Crystal & System & Theory & Post-reaction bond distance R(Ta-O) of the newly formed bond [Å] \\
\hline
OH-terminated α-cristobalite SiO2(101) with 4.9 OH nm⁻² as single silanols & reaction O-H* + Ta(OEt)5 → O-Ta(OEt)4* + EtOH (first ligand exchange), 1.63 nm² supercell & r2SCAN+rVV10 & 1.99 \\